DFT results

According to HISS, neutral antisite Fe on the Pt sublattice (Fe_Pt) (site 3 of 5) in TaFePt14 in P4/mmm (32 atoms per supercell) has a total magnetic moment per cell of 20.42 μB and a maximum local spin moment of 3.882 μB. At the DFT (LDA) level, the K3F2Br(100) surface in Immm (10.7 Å thin film) shows an EA of 1.71 eV. At the DFT (LDA) level, substitutional N on the C site (N_C) in a sheet of Sc4C2F3 (1 in every 8 substituted) shows a DOS within ~0.4 eV of E_F of 0.304 states/eV per atom. At the hybrid DFT (HSE06) level, substitutional P on the S site (P_S) in ordered BeS0.5Se0.5 in P-4m2 (1 in every 16 substituted) shows a computed width of the largest electronic gap close to E_F of 2.261 eV, a computed ε(lowest unoccupied) − ε(highest occupied) of 0.766 eV, a total magnetic moment per cell of 1 μB and a maximum local spin moment of 0.312 μB. At the DFT-PBEsol level, substitutional Al on the In site (Al_In) in CsCl-type RhIn in Pm-3m (1 in every 16 substituted) shows a substitution energy of -0.86 eV. According to GAM, substitutional Sc on the Se site (Sc_Se) (site 2 of 2) in epsilon-InSe in P-6m2 (1 in every 16 substituted) (remark: doubtful: the moment doesn't fit the electron count, so bands are partly filled on this k-mesh) has a total magnetic moment per cell of 0.555 μB and a maximum local spin moment of 0.283 μB. According to hybrid DFT (HSE06), the (110) surface of zircon-type ScAsO4 in I41/amd (4.8 Å film) has a computed smallest direct gap of 5.211 eV. At the optB88-vdW level, the (11-20) surface of La2Pt2SbP in P3m1 (6.6 Å film) (remark: doubtful: it includes the strain energy of another functional's geometry) shows a γ_surf of 1.13 J/m2. At the DFT (r2SCAN) level, Cd substituting for Mg in MgScRh4 in F-43m (1 in 4) shows a DOS within ~0.4 eV of E_F of 0.831 states/eV per atom. According to SCAN, substitutional W on the Sc site (W_Sc) in Y2Sc2In2O in I4/mmm (dopant: W, 25%) (remark: doubtful: the average over energy may be far from the value at the Fermi level itself, and can even change the other way) has a DOS within ~0.4 eV of E_F of 0.540 states/eV per atom. At the DFT (r2SCAN) level, C substituting for N (site 6 of 8) in YScN2 in Pmm2 (1 in 16) shows a unit-cell parameter a of 4.738 angstrom, a b-axis length of 4.709 angstrom, a c-axis length of 9.479 angstrom, an avg. dopant–NN distance (6 neighbors) of 2.383 angstrom and a relative change in mean atomic volume of 0.708 %. At the rev-vdW-DF2 level, a (10-10) film of Cu7Zn2 (about 12 Å thick, with Au for the outermost Cu) shows a work function of 5.15 eV.